Compound, Case, Functional, Remark, Energy of reaction with all species adsorbed separately [eV]
decomposition of adsorbed BOC(CF3)(CHC(CF3)(O)) to adsorbed hexafluoroacetylacetonate and an adsorbed boron atom on Ru(0001), hfac: hexafluoroacetylacetonate, optB88-vdW//rev-vdW-DF2, not checked against measurements, 0.48
CH3CH2I(ads) → CH2CH2I(ads) + H(ads) on the Mo(110) surface, -, rev-vdW-DF2, not checked against measurements, 0.33
reaction Rh(cod)(Cp)* → Rh(cyclo[CH2CH2CHCHCH2CHCHCH])(Cp)* + H* on Rh(211), "cod: 1,5-cyclooctadiene", r²SCAN+rVV10//rev-vdW-DF2, this method puts whole depositions too far uphill; the slab's lower magnetic state isn't used, -1.33
the reaction HI* → H* + I* on Si-terminated IrSi(011) (axes b < a < c), -, RPBE//rev-vdW-DF2, not checked against measurements, -1.46